{"compound": "monoclinic Sr3IrO6", "space_group": "P21/c, no. 14", "method": "DFT (r2SCAN)", "magnetization M [μB per atom]": 0.00}
{"compound": "monoclinic Ca4Nb2O9", "space_group": "P21/c, no. 14", "method": "hybrid DFT (HSE06)", "magnetization M [μB per atom]": 0.00}